Computed values

Crystal & Functional & Remark & E$_{a}$ from the adsorbed reactant [eV] \\
\hline
HCOO* → CO$_{2}$* + H* on Rh(111) & r2SCAN+rVV10//rev-vdW-DF2 & the same calculation in rev-vdW-DF2 missed its lab check; the slab's lower magnetic state isn't used & 0.80 \\
the reaction CH3CHCH* → CH2CHCH* + H* on Si-terminated tetragonal MoSi2(112) & r2SCAN+rVV10//rev-vdW-DF2 & the same calculation in rev-vdW-DF2 missed its lab check & 0.67 \\
AlHF$_{2}$* → AlHF* + F* on Mo(110) & optB88-vdW//rev-vdW-DF2 & the same calculation in rev-vdW-DF2 missed its lab check; a bond is so stretched that an adsorbate may be little more than its pieces & 0.60 \\
surface decomposition of SiClCH3* to SiCH3* + Cl* on the Si termination of NbSi2(10-12) & r2SCAN+rVV10//rev-vdW-DF2 & the same calculation in rev-vdW-DF2 missed its lab check; only an estimate, as no saddle converged & 0.26 \\